r2SCAN+rVV10 fit to orders, mean field predicts that low-temperature CrI3 has a mean-field T_C from exchange constants fitted to the energies of magnetic configurations of 120 K.

r2SCAN+U predicts that hexagonal Cs2MnVF6 (space group P-6m2) has a max. atomic moment of 4.26 Bohr magnetons, a spontaneous magnetization of 0.00 T and an energy by which FM order is favored over the best competing order of -23 meV per magnetic atom.